Compound; Symmetry; System; Method; Result
Ga4PAs3; Pc; biaxially strained by +3% in the (010) plane; PET-OMat-S (machine-learned potential); "E_strain 17.50 meV atom⁻¹; mean biaxial stress (tension positive) 3.860 GPa"
TaNbC2; P-6; +2.25% axial strain in the [0001] direction; PET-OMat-S (machine-learned potential); "E_strain 9.407 meV atom⁻¹; σ (uniaxial, tension positive) 10.61 GPa"
InGaAsSb; Pmm2; biaxially strained by -1.5% in the (010) plane; LDA; "E_strain 4.461 meV atom⁻¹; mean biaxial stress (tension positive) -1.738 GPa"
Pb4SeTe3; R-3m; -1.5% axial strain in the [11-20] direction; PET-MAD-S 1.6 (machine-learned potential); "E_strain 0.903 meV atom⁻¹; σ (uniaxial, tension positive) -0.557 GPa"